compound, symmetry, system, method, remark, result
Sr8Ga8O19(1 1 -1), "Cm, no. 8", -, r2SCAN meta-GGA, may be polar, surface energy 1.20 J/m2
YBi3Ru4O14, R-3m, neutral O vacancy, r2SCAN meta-GGA, -, change of the net moment by a vacancy -0.36 μB
NaAlSe2, "I-42d, no. 122", -, G₀W₀@r2SCAN (with r2SCAN's spin-orbit coupling added), -, calculated least direct gap by G0W0 with spin-orbit coupling 4.52 eV; calculated excess of the least direct gap over the band gap by G0W0 with spin-orbit coupling 0.00 eV
Ti6GeN, R-3m, -, r2SCAN meta-GGA, -, net moment 0.00 μB/atom
SrFeSbO5, "P-1, no. 2", -, r2SCAN meta-GGA, -, volume 13.6 Å³/atom
orthorhombic perovskite bismuth indate(1 1 0), "Pna21, no. 33", -, r2SCAN meta-GGA, -, surface energy 0.85 J/m2
K4BaI6, "R-3c, no. 167", -, r2SCAN+rVV10, -, net moment 0.00 μB/atom
TiSn15H64, P1, -, rev-vdW-DF2, -, net moment 0.00 μB/atom